Simulation summary

Task: estimate the PBEsol on HSE06 geometries result for Mo on In's site next to interstitial O in bixbyite In2O3 (space group Ia-3) (charge 0, spin 1/2, on the In site with 6 O at a mean 2.19 Å, about C1 symmetry, nucleus: In with 6 O at 2.12 to 2.22 Å, 3.66 Å from the atom with the most spin).
Answer: indium-115 quadrupole coupling constant eQV_zz/h 222 MHz and Voronoi atomic spin population ρ 0.004 electrons